DFT results

hybrid DFT (HSE06) run on MnRhAsO (space group P4/nmm, No. 129) finished: computed energy band gap = 0.00 eV
DFT (r2SCAN) run on La3PdO6 (space group R-3, No. 148) finished: average QTAIM charge of La = 2.11 e, average QTAIM charge of Pd = 1.13 e, average QTAIM charge of O = -1.24 e
hybrid DFT (HSE06) run on Fe6O7F5 (space group C2, No. 5) finished: computed energy band gap = 1.79 eV
hybrid DFT (HSE06) run on MgHgTe2 (space group P-4m2, No. 115) finished: computed minimum direct band gap = 1.41 eV, computed band gap with SOC = 1.13 eV, computed Eg^dir (with SOC) = 1.13 eV